Formula	Space group	System	Method	Remark	Result
MnP-type PdSi	-	grain-boundary-free, perfectly rough surfaces (p = 0), orientationally averaged	PBEsol + a Boltzmann size-effect model	not checked against measurements; its bulk resistivity comes from a calculation that missed its lab check	resistivity of a 5 nm wide square wire at 295 K 42.6 μΩ cm; resistivity of a 10 nm wide square wire at 295 K 28.2 μΩ cm; resistivity of a 20 nm wide square wire at 295 K 21.0 μΩ cm; resistivity of a 50 nm wide square wire at 295 K 16.9 μΩ cm
amorphous In-Ga-Zn oxide (In:Ga:Zn = 10:1:1)	-	In atom (bonded to 4 O; 3.87 Å from the defect) at interstitial H (charge -1; as H on metal; nearest metals In at 1.9 Å, In at 2.2 Å, In at 2.6 Å, In at 3.2 Å and In at 3.3 Å)	r2SCAN meta-GGA	such values missed their lab check, which had only other elements; a learned potential made the glass; usually not the lowest form at this charge	quadrupole coupling constant C_Q of ¹¹⁵In 119 MHz; quadrupolar asymmetry parameter η_Q 0.65
amorphous InGaZnO4 generated with a cooling rate of 270 K/ps	-	O atom (bonded to 3 In and 1 Ga at 1.82 to 2.56 Å), defect-free, melt-quenched sample 3	HSE06 on r²SCAN geometries	such values missed their lab check; a learned potential made the glass	¹⁷O C_Q -4.83 MHz
Cu	Fm-3m, no. 225	free-standing 3.92 nm thick (111) film, conduction along [10-1] at 300 K, 19 atomic planes thick	r2SCAN meta-GGA	not checked against measurements	ballistic conductance per unit width 58.8 G₀/nm; ballistic conductance per unit cross-sectional area 1.16 ×10¹⁵ S/m²; ballistic conductance per area normalized to the bulk value 0.989; (σ/τ)/(σ/τ)_bulk at equal constant τ 0.931
CF3COOH adsorbed on bare TiN(100)	-	coverage 0.86 per nm², intact	rev-vdW-DF2	at best metastable, as a reacted form is lower in r2SCAN+rVV10	shortest bond length between an O atom of the adsorbate and an Ti atom of the surface 2.04 angstrom
Ga-Zn-O in the amorphous phase (Ga:Zn at. ratio 1:5)	-	Zn atom (with a share of the trapped electrons; neighbours O at 1.97, 1.97 and 2.01 Å; nearest metal Zn at 2.51 Å; 5.08 Å from the defect) at an O vacancy holding one H (charge -1; as H on metal; the missing O was bonded to 4 Zn; nearest metals Zn at 1.8 Å, Zn at 1.8 Å, Zn at 2.2 Å, Zn at 2.7 Å and Zn at 3.3 Å)	LAK on r²SCAN geometries	such values missed their lab check; a learned potential made the glass; metals trap two of the electrons, and in HSE06 such forms are almost never as stable as charge +1; the sign means little, as η is near 1	⁶⁷Zn NMR quadrupolar coupling parameter C_Q 9.8 MHz; quadrupolar asymmetry parameter η_Q 0.91
non-polar orthorhombic (Pbcn) HfO2 with Ce on 12.5% of the cation sites, with the dopants filling adjacent cation planes in turn, normal to the polar phase's b axis	-	stress-free, Hf28Ce4O64 cell	r²SCAN+rVV10	not checked against measurements	computed energy band gap (counting any defect levels) 2.32 eV
polar orthorhombic (Pca21) HfO2 with Si on 6.25% of the cation sites	-	(001) film at -3% biaxial strain, one quasi-random Hf30Si2O64 cell, uniform polarization reversal with the polar and spacer layers swapping roles	r²SCAN+rVV10	not checked against measurements	energy barrier to polarisation reversal, ΔE_b 90.0 meV per formula unit; end-point energy difference of the switching path (final minus initial) at fixed dopant arrangement 0.0 meV per formula unit; switched charge density along c divided by two (P_s) 56.4 μC/cm²
isolated neutral Ni–Tc atom pair	-	lowest electronic state found, unrestricted calculation	scalar-relativistic ωB97M-V	unlike r2SCAN's	net number of unpaired electrons at 0.6 Å 1; net number of unpaired electrons at 1 Å 1; net number of unpaired electrons at 1.3 Å 1
amorphous Al2O3 with 7.2 OH per nm²	-	reaction O-H* + Ru(EtCp)(NC4H4) → O-Ru(EtCp)* + pyrrole (Ru(EtCp)(NC4H4) = (ethylcyclopentadienyl)(pyrrolyl)ruthenium), 1.11 nm² cell, gas at 10 Pa	transition-state theory on optB88-vdW//r²SCAN+rVV10	r2SCAN+rVV10 missed its lab check on sticking probabilities; a lower path may exist; one patch of a glass that a learned potential made; the slab has a lower form	Arrhenius activation energy of the surface reaction starting from the adsorbed state at 250 °C 1.72 eV; log10 of the rate constant from the adsorbed state in s⁻¹ at 250 °C -2.7; lg(k_rev/s⁻¹), T = 250 °C 10.5; log10 of the reactive sticking coefficient at 250 °C -2.0
In	I4/mmm	cleavage on the (001) plane, body-centred tetragonal structure, cut between atomic planes 2.52 Å apart	PBEsol on rescaled r²SCAN geometries	not checked against measurements; in r2SCAN the structure is unstable, or nearly so, even before it's strained	Griffith work of fracture after relaxation in a 1×1 in-plane cell (both fracture surfaces together) 0.913 J/m^2; rigid decohesion energy (sum over both surfaces, no relaxation) 0.910 J/m^2; critical stress σ_c for rigid cleavage, estimated at the r²SCAN peak-stress opening 5.15 GPa
regular Si-Si bond with added H near the interface of Si4O5N2 on Si(001)	-	distance from interface 1 into the Si: 1.0 Å	TASK	one site in one model; shallow levels aren't counted; the passivant doesn't stay bonded at the defect; the defect moves or rebonds away from this site	energetically favored charge state with E_F at the VBM of silicon 1 e; equilibrium charge state at E_F = E_C in Si 0.00 e
amorphous In-Ga-Zn-O (In:Ga:Zn = 4:1:1)	-	O atom (bonded to 2 In, 1 Ga and 1 Zn; 3.88 Å from the defect) at an O vacancy (charge +2; the missing O was bonded to 3 In and 1 Zn; nearest metals Zn at 2.1 Å, In at 2.4 Å, In at 2.7 Å, In at 2.8 Å and Ga at 3.2 Å)	r2SCAN meta-GGA	not checked against measurements; a learned potential made the glass; includes a lasting rearrangement of the glass; without the cell's charged background, about 0.2 eV higher per unit of positive charge; with the core hole its sign may differ	O 1s BE shift (initial state only) vs. mean O BE of the defect-free film -0.30 eV; initial-state contribution to the O 1s binding energy shift, referenced to the same atom with no defect present -0.01 eV
fcc Rh(110) under a thin melt-quenched Rh2O3 layer	-	layer of 45 atoms per nm², mean of 2 samples, 123 Å² surface cell	r²SCAN + Boltzmann transport	this method missed its lab check; a learned potential made the layer	1 − p, with p the Fuchs specularity parameter (0 for specular reflection) 0.901; ⟨Δρ·d⟩ per surface, average over current directions, thick film 5.38 μΩ cm nm; surface-scattering contribution to the resistivity–thickness product per surface, thick-film limit, current along [1-10] 4.21 μΩ cm nm; surface-scattering contribution to the resistivity–thickness product per surface, thick-film limit, current along [001] 6.54 μΩ cm nm
Ru(0001) with 1 ML of H in fcc sites	-	surface Ru atom (bonded to 3 H and 9 Ru, and to O of the adsorbate; 0.1 Å above the adsorbate-free surface's top heavy atom; one of 2 alike) beside intact adsorbed RuO4, surface coverage 0.99 nm⁻²	r²SCAN ΔSCF on r²SCAN+rVV10 geometries	its lab check passed, but had no case like this; at best metastable, as a reacted form is lower	Ru 3d5/2 core-level binding energy (CLBE, Fermi-level reference, aligned to one measured peak) 279.98 eV; ΔBE(Ru 3d5/2) vs. the substrate peak -0.02 eV; initial-state contribution to the substrate-referenced ruthenium 3d5/2 binding-energy shift 0.08 eV; screening component of the substrate-referenced ruthenium 3d5/2 binding-energy shift -0.10 eV
the gas-phase dissociative ionization e⁻ + CF2CFCF2 → CF2CFCF + F⁺ + 2 e⁻	-	parent molecule: pentafluoroallyl radical	B2GP-PLYP-D3(BJ)//ωB97X-D3(BJ)	not checked against measurements	0 K thermochemical threshold energy 21.66 eV